DFT results

With r2SCAN molecular dynamics, we obtain for a primary knock-on hafnium atom in HfO2 (m-phase (baddeleyite), a < b < c, β = 99°, 7 oxygen neighbours, supercell of 192 atoms at 0 K, launched ~3° off one bond's line, facing away from that neighbour, 16° from pointing at a bonded neighbour, angle to c 68°, closest approach of the path line 0.6 Å to the O atom 2.1 Å ahead, single 61.6 eV recoil event) a potential energy relative to the perfect crystal at 92.54 fs of 36.48 eV, a potential energy relative to the perfect crystal at 139.33 fs of 42.34 eV, a potential energy relative to the perfect crystal at 206.21 fs of 40.22 eV, a potential energy relative to the perfect crystal at 310.59 fs of 34.08 eV, a potential energy relative to the perfect crystal at 464.34 fs of 28.41 eV and a potential energy relative to the perfect crystal at 696.83 fs of 23.04 eV.
Calculations on an O atom (bonded to 1 In and 2 Ga; 3.09 Å from the defect) at an O vacancy with one H 2.9 Å away (charge -1; as H on metal; the missing O was bonded to 4 Ga; the metals nearest to the vacant site are Ga at 1.4 Å, Ga at 1.5 Å, Ga at 2.4 Å, Ga at 3.5 Å and Ga at 3.8 Å) in a-InGaO (In:Ga = 1:5) with r2SCAN (remark: not checked against measurements; a learned potential made the glass; metals trap two of the electrons, and in HSE06 such forms are almost never as stable as charge +1; without the cell's charged background, about 0.2 eV higher per unit of positive charge; with the core hole its sign may differ) yield an initial-state O 1s core-level binding energy shift relative to the O average in the defect-free film of 0.07 eV and an initial-state contribution to the O 1s binding energy shift, referenced to the same atom with no defect present of -0.22 eV.
With HSE06, we obtain for the complex formed by Bi on a lattice site and S on a lattice site in Ge (spin state with total moment 1 μB for defect charge 0 and 0 μB for defect charge -1) (remark: it has rearranged away from the named sites; one charge is never the lowest (negative U)) a configuration-coordinate difference ΔQ between the q = 0 and q = -1 equilibrium geometries of 5.29 amu^½ Å and a max. atomic displacement, 0/-1 of 0.38 Å.
Calculations on the complex formed by Cl substituting for O and Zn substituting for Cu in cuprite (Cu2O) (lowest-energy structure taken separately for each charge) with HSE06 (remark: not checked against measurements) yield a P_min (q = 0), lowest principal value of the elastic dipole tensor P_ij (P > 0 for expansion) of 1.7 eV, a middle principal value of the elastic dipole tensor P_ij at q = 0 (positive = expands the crystal) of 5.2 eV and a P_1 in the 0 charge state (elastic dipole principal values ordered P_1 ≥ P_2 ≥ P_3, positive for dilatation of the crystal) of 9.6 eV.